Computed values

| compound | space group | case | theory | remark | result |
|---|---|---|---|---|---|
| thortveitite-type Mg2As2O7 | - | under uniaxial strain of +2% in the [010] direction | mTASK | - | harmonic mean of the directional hole effective masses 1.620 m0; median energy of optical transitions 13.15 eV |
| chalcopyrite AgGaS2 | - | (100)-plane biaxial strain: +3.6% | vdW-DF-C09 | - | harmonic mean of the directional hole effective masses 0.371 m0; energy difference ΔE with respect to the unstrained lattice 8.494 meV atom⁻¹; avg. in-plane stress (+ = tension) 1.750 GPa |
| Y3Cu3SeS5 | P31m, trigonal | - | r²SCAN+D3(BJ) | - | harmonic mean of the directional hole effective masses 0.674 m0 |
| K3SeO4F | P-43m, cubic | - | MS2 | doubtful | harmonic mean of the directional hole effective masses 5.704 m0 |
| InGa5P6 | Pmm2 | +1.5% shear strain between [100] and [010] | DFT-LDA | - | harmonic mean of the directional hole effective masses 0.201 m0 |
| C20Br14N4 | P-1, triclinic | at p = 3 GPa | rVV10 | doubtful | harmonic mean of the directional hole effective masses 1.794 m0 |
| Ba2AuN | R-3m | - | GGA-PBEsol | doubtful | harmonic mean of the directional hole effective masses 0.437 m0 |
| C8H8Br4 | P21/c | at 2 GPa | r²SCAN+SOC | - | harmonic mean of the directional hole effective masses 1.306 m0 |
| MgInCoCl6 (magnesium indium cobalt chloride) | P312, trigonal | - | r2SCAN meta-GGA | - | harmonic mean of the directional hole effective masses 0.443 m0 |
| ZrSiC2 | P3m1, trigonal | +1.5% biaxial (0001) strain at constant perpendicular cell length | revTPSS | - | harmonic mean of the directional hole effective masses 0.349 m0 |
| CF2OS | P21/c, monoclinic | (010)-plane biaxial strain: -2.25% | r²SCAN+rVV10 | doubtful | harmonic mean of the directional hole effective masses 3.084 m0 |
| ordered RbLiSe0.5Te0.5 | P4mm, tetragonal | - | GGA-PBEsol | doubtful: two programs disagree under PBEsol | harmonic mean of the directional hole effective masses 0.798 m0 |
| MgZnMo2N4 | P-3m1 | - | r²SCAN+rVV10 | - | harmonic mean of the directional hole effective masses 0.652 m0 |
| ordered Rb0.5K0.5Cu2Cl2I | Pm, monoclinic | +4.5% biaxial (100) strain at constant perpendicular cell length | r2SCAN meta-GGA | doubtful | harmonic mean of the directional hole effective masses 5.779 m0 |
| KLiCrO4 (potassium lithium chromium oxide) | I-4, tetragonal | +2% biaxial (001) strain at constant perpendicular cell length | vdW-DF-C09 | doubtful | harmonic mean of the directional hole effective masses 6.055 m0 |
| CdCN2 | R-3m, rhombohedral | (0001)-plane biaxial strain: -1.6% | HSE06 hybrid DFT | doubtful | harmonic mean of the directional hole effective masses 0.818 m0 |
| C6H4N2O4 | P21/c, monoclinic | at p = 1.5 GPa | HISS | doubtful | harmonic mean of the directional hole effective masses 2.728 m0 |
| LaScAl2O6 (lanthanum scandium aluminum oxide) | Imm2, orthorhombic | (001)-plane biaxial strain: -1.6% | GGA-PBEsol | - | harmonic mean of the directional hole effective masses 1.026 m0; energy difference ΔE with respect to the unstrained lattice 6.734 meV atom⁻¹; avg. in-plane stress (+ = tension) -6.445 GPa |
| C8H7BrO2 | P-1, triclinic | at p = 6 GPa | HSE06+D3(BJ) | doubtful | harmonic mean of the directional hole effective masses 1.787 m0 |
| MgGeO3 ilmenite | - | under uniaxial strain of -0.5% in the [1-100] direction | GGA-PBEsol | doubtful | harmonic mean of the directional hole effective masses 1.835 m0 |
| N | P63/mmc, hexagonal | (0001)-plane biaxial strain: -1% | rev-vdW-DF2 | doubtful | harmonic mean of the directional hole effective masses 3.404 m0 |
| Mg2Cd5Te7 (magnesium cadmium telluride) | R3m, rhombohedral | (0001)-plane biaxial strain: +0.75% | r2SCAN meta-GGA | - | harmonic mean of the directional hole effective masses 0.292 m0; energy difference ΔE with respect to the unstrained lattice 0.730 meV atom⁻¹; avg. in-plane stress (+ = tension) 0.531 GPa |
| CBr2Se4 | Pna21, orthorhombic | +1.5% strain along the [010] axis, no transverse cell relaxation | r²SCAN+D3(BJ) | doubtful: it relaxed to a cell whose proportions differ from the given one's by over 8% | harmonic mean of the directional hole effective masses 2.808 m0; energy difference ΔE with respect to the unstrained lattice 0.293 meV atom⁻¹; longitudinal stress in uniaxial tension (+) or compression (−) 0.225 GPa |
| MgIn2HfO6 (magnesium indium hafnium oxide) | R-3, rhombohedral | - | r2SCAN meta-GGA | - | harmonic mean of the directional hole effective masses 1.649 m0 |
| rhombohedral CrCl3 | - | - | rev-vdW-DF2 | doubtful | harmonic mean of the directional hole effective masses 2.844 m0 |
| C10H10Br2N2 | P-1, triclinic | at p = 1 GPa | HISS | doubtful | harmonic mean of the directional hole effective masses 2.756 m0 |
| Al3B4N7 | R3m, rhombohedral | under uniaxial strain of -0.5% in the [11-20] direction | GGA-PBEsol | - | harmonic mean of the directional hole effective masses 0.962 m0; energy difference ΔE with respect to the unstrained lattice 0.276 meV atom⁻¹; longitudinal stress in uniaxial tension (+) or compression (−) -2.077 GPa |
| Na3Ba3Sb2Bi | P-62m, hexagonal | - | SCAN+rVV10 | - | harmonic mean of the directional hole effective masses 0.266 m0 |
| Bi2WO6 (bismuth tungsten oxide) | Aea2, orthorhombic | -4.5% biaxial (001) strain at constant perpendicular cell length | HSE06 hybrid DFT | doubtful | harmonic mean of the directional hole effective masses 1.626 m0 |
| Cu2CdSiS4 | I-42m, tetragonal | - | WC | - | harmonic mean of the directional hole effective masses 0.503 m0 |
| AlPO4 | P6422 | - | GGA-PBEsol | doubtful | harmonic mean of the directional hole effective masses 2.812 m0 |
| C30H36Br2N2O4 | P-1, triclinic | at p = 0.5 GPa | rVV10 | doubtful: the cell isn't fully relaxed | harmonic mean of the directional hole effective masses 3.014 m0 |